First-principles data

Mg2ZrIr3 in Cmmm
functional: DFT-PBEsol
modulus of elasticity in shear: 86 GPa
Young's modulus: 222 GPa

ilmenite-type calcium stannate
functional: derived from HSE06, and from the study of doping limits (r2SCAN, against HSE06's band edges)
Fermi energy range ΔE$_{F}$ between the two doping limits: 2.99 eV

Sc5Sn2Bi2 in Cmce
functional: r2SCAN+rVV10
highest magnetic moment on any atom: 0.15 μB
spontaneous magnetization: 0.06 T
Fermi-level spin polarization magnitude: 68 %
ferromagnetic stabilization energy relative to the lowest competing magnetic order: 5 meV per magnetic atom

Bi2SnS4 in R-3m
functional: r2SCAN+rVV10
exfoliation energy: 17.6 meV/Å^2
exfoliation energy without dispersion correction: 3.05 meV/Å^2

LiV$_{4}$O$_{10}$ (lithium vanadium oxide) in No. 1
functional: r2SCAN+U
formation energy: -2.3 eV per atom

BaMg$_{2}$O$_{3}$ (barium magnesium oxide) in No. 71
functional: DFT-HSE06
minimum vertical separation between the two lowest conduction bands near the CBM (HSE06, up to 5 eV): 2.16 eV

Hf$_{3}$Ge$_{2}$ (hafnium germanide) in No. 127, (211) facet
functional: RPBE
H adsorption energy (RPBE): -1.147 eV

keatite (silica) in No. 96, Cr$_{\mathrm{Si}}$ center
functional: the study of a defect in DD-RSH-CAM (with r2SCAN's lattice and size correction)
DD-RSH-CAM donor transition level below the conduction band minimum: 8.72 eV
defect acceptor ionization energy E$_{A}$ − E$_{V}$ from DD-RSH-CAM: 5.93 eV
DD-RSH-CAM depth of the defect's deepest level from the nearer band edge: 5.02 eV

intermetallic LuPdGa$_{2}$ in No. 63, (112) facet
functional: DFT-r2SCAN
surface formation energy: 1.4 J m-2

Y$_{7}$Cu$_{3}$Te$_{12}$ (yttrium copper telluride) in No. 1
functional: an optimally tuned hybrid with spin-orbit coupling
computed energy band gap: 1.1 eV

YHf$_{2}$N$_{3}$ (yttrium hafnium nitride) in No. 164
functional: DFT-r2SCAN
B$_{0}$: 240 GPa

YSc$_{24}$In$_{7}$S$_{48}$ (yttrium scandium indium sulfide) in No. 146
functional: r2SCANh
V/N: 21 Å3/atom

Bi4O3(BO3)2 in P21/c
functional: r2SCAN+rVV10
modulus of elasticity in shear: 38 GPa
Young's modulus: 99 GPa

PdPt8 in I4/mmm
functional: DFT-r2SCAN
elongation of the crystal's equilibrium form: 1
flatness of the Wulff construction: 1.02
area fraction of the dominant facet family in the Wulff shape: 49.5 %
mean surface energy of the equilibrium morphology: 1.78 J m-2
E$_{f}$ of a 5 nm nanoparticle: 0.208 eV per atom
sphericity of the equilibrium crystal shape: 0.94

GeSbSe in No. 12, (100) facet
functional: r2SCAN+D4
surface formation energy: 0.2 J m-2

Tm2TiO5 in Pnma, interstitial H
functional: the study of a defect in HSE06 (with r2SCAN's lattice and size correction)
remark: 4f levels left out
E$_{A}$ − E$_{VBM}$ of the defect (HSE06): 3.84 eV
depth of the deepest CTL from the closest band edge (HSE06 hybrid functional): 1.43 eV
interstitial H donor level below the CBM (HSE06): 1.43 eV
formation energy of interstitial H⁺ at the valence band maximum (HSE06, relative to H$_{2}$ gas): -2.20 eV

Er2Cu3In5 in Cmc21
functional: DFT-r2SCAN
formation energy: -0.4 eV per atom

Li$_{4}$Ni$_{3}$V$_{2}$Sb$_{3}$O$_{16}$ in No. 8
functional: r2SCAN+U
B$_{0}$: 122 GPa

chalcopyrite zinc silicon arsenide
functional: r2SCAN+D4
formation energy: -0.3 eV per atom
measured: formation enthalpy -92.9 kJ/mol

RbYSe$_{2}$ (rubidium yttrium selenide) in No. 166
functional: r2SCAN+rVV10
net magnetic moment μ: 0.0 μB per atom

TbSnO$_{3}$Cl in No. 12
functional: DFT-HSE06
remark: 4f moments left out
net magnetic moment μ: 0.0 μB per atom

BiSc$_{4}$Se$_{3}$ (bismuth scandium selenide) in No. 47
functional: r2SCAN+rVV10
elongation of the crystal's equilibrium form: 1.01
flatness of the Wulff construction: 1.02
area fraction of the dominant facet family in the Wulff shape: 62 %
mean surface energy of the equilibrium morphology: 0.559 J m-2
E$_{f}$ of a 5 nm nanoparticle: -1.433 eV per atom
sphericity of the equilibrium crystal shape: 0.82

intermetallic Mg$_{2}$AgAl in No. 63, (221) facet
functional: DFT-r2SCAN
surface formation energy: 0.9 J m-2

B3 magnesium sulfide
functional: r2SCANh
net magnetic moment μ: 0.0 μB per atom

Gd2AgSi3 in Imm2
functional: r2SCAN+rVV10
computed energy band gap: 0.0 eV

Pb$_{9}$TiO$_{11}$ (lead titanium oxide) in No. 75
functional: HSE06+D3
V/N: 18 Å3/atom

intermetallic Sc$_{2}$TiPt$_{3}$ in No. 123
functional: DFT-r2SCAN
B$_{0}$: 157 GPa

Ba$_{7}$MgTa$_{16}$O$_{48}$ (barium magnesium tantalum oxide) in No. 8
functional: B3LYP
formation energy: -3.3 eV per atom

ThTiO$_{4}$ (thorium titanium oxide) in No. 141
functional: r2SCAN+rVV10
B$_{0}$: 169 GPa

intermetallic Mg$_{6}$Al$_{7}$ in No. 166
functional: r2SCAN, from the Fermi surface
mean plasma energy ħω_p: 6.50 eV

intermetallic Hf$_{2}$CoIn in No. 12
functional: r2SCAN+rVV10
B$_{0}$: 117 GPa

Hf$_{15}$RhC$_{8}$N$_{8}$ in No. 1, (10$\bar{1}$) facet
functional: DFT-r2SCAN
surface formation energy: 2.4 J m-2